With PBE0, we obtain for YTlSnI$_{6}$ in P312 (on the lattice of YTlGeI6) a calculated smallest valence-to-conduction band gap at the same k-point of 4.078 eV.
Calculations on BaMgZnAl in F$\bar{4}$3m (at 1.5 GPa) with r²SCAN (remark: without LO-TO splitting) yield an ω$_{max}$(Γ) of 200 cm⁻¹.